Compound; Space group; Theory; Interband ε_2 averaged over 800–2500 nm
La6YAl; P4/mmm; r2SCAN; 62
Hf3Ni2RhAl3; P-62m; r2SCAN; 26